the reaction Ni(Me-amd)2* → Ni(Me-amd)* + Me-amd* on Al/Ni-terminated NiAl(110) precovered with 7.3 CH3 per nm², 1.64 nm² cell, Me-amd: N,N'-dimethylacetamidinate
functional: harmonic transition-state theory on r2SCAN+rVV10//rev-vdW-DF2
remark: the same calculation in rev-vdW-DF2 missed its lab check on clean surfaces' barriers; any barrier to entering the layer is left out; may be too fast, as any rise to the separated fragments isn't counted
log10(sr) at 300 °C, with sr the reactive sticking coefficient without blocking by the layer: -0.3